Se3TaTeW in P3m1 by HSE06 -> density of states N(E) averaged over approximately E_F ± 0.4 eV 0.329 states/eV per atom
Mn3NaO6 in C2/m by HSE06 -> max. atomic spin moment m_s 2.803 Bohr magnetons
ζ′-Ag2Ga by HSE06 -> calculated band-gap energy 0.00 eV
Ir3O12Sr5 in P-62m by PBEsol -> density of states N(E) averaged over approximately E_F ± 0.4 eV 0.517 states/eV per atom